Relaxed structures from a DFT study of the reaction Ge-H* + SiH2Cl2 → Ge-Cl* + SiH3Cl (ligand's swap with surface hydrogen) on Ge(100)-(2×1), with one H on each dimer atom

They can include metastable forms and reference structures, such as a clean host or a free molecule. Learned potentials proposed many of the starting structures, and made any amorphous part.

A slab (Cl2Ge56H26Si), relaxed in r2SCAN+rVV10 with the first 32 atoms held:
85
Lattice="11.3135 0 0 0 11.3135 0 0 0 27.5" pbc="T T F"
H 3.677 0.849 6.007
H 9.331 0.846 6
H 4.808 1.98 6.007
H 10.467 1.982 6
H 0.846 3.674 6
H 6.505 3.677 6.007
H 1.982 4.811 6
H 7.637 4.808 6.007
H 3.674 6.503 6
H 9.334 6.505 6.007
H 4.811 7.639 6
H 10.465 7.637 6.007
H 0.849 9.334 6.007
H 6.503 9.331 6
H 1.98 10.465 6.007
H 7.639 10.467 6
Ge 2.828 0 6.937
Ge 8.485 0 6.937
Ge 0 2.828 6.937
Ge 5.657 2.828 6.937
Ge 2.828 5.657 6.937
Ge 8.485 5.657 6.937
Ge 0 8.485 6.937
Ge 5.657 8.485 6.937
Ge 1.414 1.414 8.352
Ge 7.071 1.414 8.352
Ge 4.243 4.243 8.352
Ge 9.899 4.243 8.352
Ge 1.414 7.071 8.352
Ge 7.071 7.071 8.352
Ge 4.243 9.899 8.352
Ge 9.899 9.899 8.352
Ge 11.29 0.022 9.756
Ge 8.507 2.805 9.757
Ge 2.807 2.85 9.758
Ge 0.022 5.635 9.758
Ge 5.636 5.679 9.757
Ge 2.852 8.464 9.757
Ge 8.463 8.507 9.76
Ge 5.679 11.291 9.759
Ge 4.243 1.414 11.085
Ge 7.071 4.242 11.082
Ge 9.899 7.071 11.087
Ge 1.413 9.899 11.08
Ge 9.894 1.41 11.252
Ge 1.413 4.242 11.253
Ge 4.248 7.076 11.252
Ge 7.072 9.9 11.257
Ge 2.824 -0.001 12.442
Ge 5.66 2.828 12.445
Ge 8.483 5.655 12.446
Ge 0.002 8.487 12.445
Ge 11.307 2.824 12.706
Ge 2.834 5.662 12.704
Ge 5.661 8.486 12.721
Ge 8.484 11.311 12.722
Ge 1.486 1.33 13.995
Ge 6.99 1.5 14.011
Ge 4.328 4.17 13.993
Ge 9.814 4.316 13.997
Ge 7.157 6.986 14.011
Ge 1.341 7.153 13.995
Ge 9.985 9.814 14.01
Ge 4.157 9.985 14.004
Ge 5.097 0.559 15.243
Ge 3.338 2.319 15.242
Ge 10.801 6.169 15.246
Ge 7.954 3.363 15.271
Ge 6.185 5.126 15.269
Ge 9.043 7.93 15.253
Ge 2.297 9.016 15.264
Ge 0.531 10.783 15.269
H 6.112 8.934 16.617
H 5.429 0.226 16.708
H 2.971 2.687 16.689
H 8.336 2.984 16.712
H 5.796 5.503 16.707
H 11.174 5.797 16.691
H 8.715 8.271 16.712
H 2.683 8.634 16.705
H 0.157 11.163 16.711
Si 6.304 9.286 18.038
Cl 7.822 10.648 18.202
H 5.093 9.854 18.653
Cl 6.8 7.585 19.056

A slab (Cl2Ge56H26Si), relaxed in r2SCAN+rVV10 with the first 32 atoms held:
85
Lattice="11.3135 0 0 0 11.3135 0 0 0 27.5" pbc="T T F"
H 3.677 0.849 6.007
H 9.331 0.846 6
H 4.808 1.98 6.007
H 10.467 1.982 6
H 0.846 3.674 6
H 6.505 3.677 6.007
H 1.982 4.811 6
H 7.637 4.808 6.007
H 3.674 6.503 6
H 9.334 6.505 6.007
H 4.811 7.639 6
H 10.465 7.637 6.007
H 0.849 9.334 6.007
H 6.503 9.331 6
H 1.98 10.465 6.007
H 7.639 10.467 6
Ge 2.828 0 6.937
Ge 8.485 0 6.937
Ge 0 2.828 6.937
Ge 5.657 2.828 6.937
Ge 2.828 5.657 6.937
Ge 8.485 5.657 6.937
Ge 0 8.485 6.937
Ge 5.657 8.485 6.937
Ge 1.414 1.414 8.352
Ge 7.071 1.414 8.352
Ge 4.243 4.243 8.352
Ge 9.899 4.243 8.352
Ge 1.414 7.071 8.352
Ge 7.071 7.071 8.352
Ge 4.243 9.899 8.352
Ge 9.899 9.899 8.352
Ge 11.29 0.021 9.757
Ge 8.507 2.805 9.756
Ge 2.806 2.85 9.758
Ge 0.022 5.635 9.758
Ge 5.635 5.68 9.756
Ge 2.851 8.464 9.757
Ge 8.463 8.507 9.759
Ge 5.679 11.291 9.759
Ge 4.243 1.414 11.084
Ge 7.072 4.244 11.08
Ge 9.899 7.071 11.087
Ge 1.414 9.899 11.081
Ge 9.895 1.41 11.252
Ge 1.414 4.243 11.253
Ge 4.247 7.076 11.252
Ge 7.071 9.899 11.257
Ge 5.657 2.832 12.442
Ge 8.483 5.655 12.446
Ge 0.001 8.488 12.446
Ge 2.828 11.311 12.443
Ge 11.309 2.824 12.704
Ge 2.832 5.663 12.706
Ge 5.659 8.487 12.721
Ge 8.484 11.31 12.72
Ge 1.487 1.33 13.992
Ge 6.986 1.501 14.003
Ge 4.326 4.17 13.995
Ge 9.817 4.317 13.995
Ge 7.157 6.987 14.01
Ge 1.34 7.156 13.998
Ge 9.985 9.814 14.012
Ge 4.156 9.982 14.008
Ge 5.098 0.559 15.242
Ge 3.338 2.318 15.243
Ge 10.8 6.17 15.247
Ge 7.954 3.36 15.264
Ge 6.187 5.126 15.267
Ge 9.039 7.929 15.255
Ge 2.295 9.017 15.269
Ge 0.532 10.787 15.268
H 8.061 10.861 16.6
H 5.432 0.222 16.705
H 2.97 2.685 16.69
H 8.335 2.976 16.705
H 5.806 5.501 16.709
H 11.172 5.795 16.691
H 8.695 8.26 16.714
H 2.675 8.637 16.71
H 0.157 11.176 16.707
Si 7.721 10.717 18.029
Cl 6.363 9.204 18.253
H 7.159 0.635 18.607
Cl 9.429 10.252 19.05

A slab (Cl2Ge56H26Si), relaxed in r2SCAN+rVV10 with the first 32 atoms held:
85
Lattice="11.3135 0 0 0 11.3135 0 0 0 27.5" pbc="T T F"
H 3.677 0.849 6.007
H 9.331 0.846 6
H 4.808 1.98 6.007
H 10.467 1.982 6
H 0.846 3.674 6
H 6.505 3.677 6.007
H 1.982 4.811 6
H 7.637 4.808 6.007
H 3.674 6.503 6
H 9.334 6.505 6.007
H 4.811 7.639 6
H 10.465 7.637 6.007
H 0.849 9.334 6.007
H 6.503 9.331 6
H 1.98 10.465 6.007
H 7.639 10.467 6
Ge 2.828 0 6.937
Ge 8.485 0 6.937
Ge 0 2.828 6.937
Ge 5.657 2.828 6.937
Ge 2.828 5.657 6.937
Ge 8.485 5.657 6.937
Ge 0 8.485 6.937
Ge 5.657 8.485 6.937
Ge 1.414 1.414 8.352
Ge 7.071 1.414 8.352
Ge 4.243 4.243 8.352
Ge 9.899 4.243 8.352
Ge 1.414 7.071 8.352
Ge 7.071 7.071 8.352
Ge 4.243 9.899 8.352
Ge 9.899 9.899 8.352
Ge 11.292 0.021 9.758
Ge 8.508 2.805 9.757
Ge 2.806 2.851 9.758
Ge 0.023 5.635 9.758
Ge 5.633 5.679 9.757
Ge 2.85 8.463 9.757
Ge 8.463 8.507 9.758
Ge 5.679 11.292 9.757
Ge 4.243 1.414 11.082
Ge 7.069 4.24 11.079
Ge 9.901 7.072 11.084
Ge 1.414 9.899 11.083
Ge 9.899 1.414 11.253
Ge 1.414 4.244 11.255
Ge 4.24 7.071 11.254
Ge 7.071 9.9 11.254
Ge 2.829 0 12.443
Ge 5.657 2.829 12.444
Ge 8.484 5.654 12.437
Ge 0.002 8.485 12.448
Ge 8.486 0 12.714
Ge 0.001 2.828 12.712
Ge 2.827 5.658 12.718
Ge 5.654 8.486 12.711
Ge 1.497 1.33 14
Ge 6.988 1.496 14.002
Ge 4.326 4.159 14.004
Ge 9.814 4.325 13.996
Ge 7.152 6.986 13.991
Ge 1.33 7.156 14.012
Ge 9.985 9.819 14.004
Ge 4.158 9.982 14.001
Ge 5.127 0.529 15.261
Ge 3.361 2.294 15.26
Ge 7.954 3.361 15.258
Ge 6.19 5.127 15.259
Ge 10.775 6.185 15.261
Ge 9.01 7.954 15.25
Ge 2.298 9.021 15.268
Ge 0.531 10.787 15.267
H 5.506 0.151 16.703
H 2.984 2.671 16.704
H 8.333 2.983 16.701
H 5.816 5.508 16.702
H 11.15 5.783 16.697
H 8.594 8.348 16.677
H 2.691 8.647 16.707
H 0.154 11.18 16.704
H 9.192 6.49 18.507
Cl 11.286 8.467 18.529
Si 9.67 7.563 19.397
Cl 8.169 8.919 19.663
H 10.084 7.065 20.719

A slab (Cl2Ge56H26Si), relaxed in r2SCAN+rVV10 with the first 32 atoms held:
85
Lattice="11.3135 0 0 0 11.3135 0 0 0 27.5" pbc="T T F"
H 3.677 0.848 6.007
H 9.331 0.846 6
H 4.808 1.98 6.007
H 10.467 1.982 6
H 0.846 3.674 6
H 6.505 3.677 6.007
H 1.982 4.811 6
H 7.637 4.808 6.007
H 3.674 6.503 6
H 9.334 6.505 6.007
H 4.811 7.639 6
H 10.465 7.637 6.007
H 0.848 9.334 6.007
H 6.503 9.331 6
H 1.98 10.465 6.007
H 7.639 10.467 6
Ge 2.828 0 6.937
Ge 8.485 0 6.937
Ge 0 2.828 6.937
Ge 5.657 2.828 6.937
Ge 2.828 5.657 6.937
Ge 8.485 5.657 6.937
Ge 0 8.485 6.937
Ge 5.657 8.485 6.937
Ge 1.414 1.414 8.352
Ge 7.071 1.414 8.352
Ge 4.243 4.243 8.352
Ge 9.899 4.243 8.352
Ge 1.414 7.071 8.352
Ge 7.071 7.071 8.352
Ge 4.243 9.899 8.352
Ge 9.899 9.899 8.352
Ge 11.29 0.021 9.757
Ge 2.808 2.849 9.757
Ge 8.506 2.805 9.757
Ge 0.021 5.636 9.758
Ge 5.636 5.681 9.757
Ge 2.852 8.464 9.757
Ge 8.462 8.508 9.76
Ge 5.68 11.29 9.76
Ge 4.244 1.413 11.085
Ge 7.071 4.242 11.081
Ge 9.898 7.072 11.085
Ge 1.414 9.9 11.081
Ge 1.414 4.243 11.25
Ge 9.89 1.405 11.252
Ge 4.252 7.08 11.252
Ge 7.071 9.899 11.26
Ge 5.66 2.827 12.444
Ge 8.481 5.658 12.444
Ge 0 8.489 12.444
Ge 2.829 11.31 12.444
Ge 11.306 2.82 12.695
Ge 2.837 5.665 12.696
Ge 5.662 8.49 12.729
Ge 8.48 11.308 12.729
Ge 1.483 1.331 13.985
Ge 6.982 1.498 14.017
Ge 4.326 4.174 13.985
Ge 9.817 4.312 13.984
Ge 7.16 6.987 14.017
Ge 1.346 7.154 13.985
Ge 9.984 9.81 14.018
Ge 4.159 9.989 14.018
Ge 3.328 2.329 15.231
Ge 10.815 6.156 15.231
Ge 5.084 0.573 15.256
Ge 7.956 3.364 15.262
Ge 6.186 5.122 15.262
Ge 9.058 7.912 15.256
Ge 2.294 9.014 15.263
Ge 0.535 10.785 15.263
H 5.392 0.266 16.728
H 2.953 2.704 16.676
H 8.344 3 16.705
H 5.8 5.484 16.706
H 11.19 5.781 16.675
H 8.751 8.22 16.728
H 2.657 8.628 16.707
H 0.172 11.17 16.707
Cl 5.872 8.7 17.404
Cl 8.272 11.099 17.403
Si 7.063 9.909 18.546
H 6.189 10.784 19.346
H 7.924 9.048 19.374
